Calculations on HfCp(NMe2)3 adsorbed on hydroxylated wurtzite ZnO(0001), with 5.6 bridging OH per nm² (non-dissociative adsorption, θ = 0.92 nm⁻²) with r2SCAN+rVV10 (remark: partly dissociated, with a bond stretched by over 18%; the slab has an unscreened polarization field; a bond of the surface opens) yield a shortest adsorbate–surface Hf–O distance of 2.17 Å, a shortest adsorbate–surface N–Zn distance of 2.02 Å, a largest change in Hf-C bond length on adsorption of 1.461 Å, a largest change in Hf-N bond length on adsorption of 0.260 Å and a largest Δd(C-C) on adsorption of -0.029 Å.